Calculated properties

the gas-phase reaction La(NEt2)3 → LaH(NEt2)2 + EtN=CHMe was studied in transition-state theory on r2SCAN-D4//PBE0-D3(BJ) (remark: not checked against measurements; the saddle lies below the separated products), where its common logarithm of the unimolecular rate coefficient in the high-pressure limit (s⁻¹), 200 °C equals 1.0, its common logarithm of the unimolecular rate coefficient in the high-pressure limit (s⁻¹), 300 °C equals 4.4 and its common logarithm of the unimolecular rate coefficient in the high-pressure limit (s⁻¹), 400 °C equals 6.0.